Computed values

(10-10)-oriented hexagonal TiPdGe surface [P-62m, No. 189], top layer Pd, then Ge and, on the other side, top layer TiPdGe, then Pd by r2SCAN meta-GGA → surface energy averaged over both terminations 1.79 J/m², mean tensile surface stress averaged over in-plane directions 2.6 N/m
(110)-oriented D03-ordered Fe3Co surface, top layer Fe3Co, then Fe3Co by r2SCAN meta-GGA → work function Φ 4.9 eV
Sr2Mg(BO3)2 [C2/m], (20-1) surface, ending in O (out of BO) over B (out of BO) and Sr, from the bulk band edges by r2SCAN meta-GGA → ionisation energy 7.0 eV
cubic LiEu4B3N6 [Im-3m, No. 229], neutral vacant boron site, B-rich conditions by r2SCAN meta-GGA → E_form 3.7 eV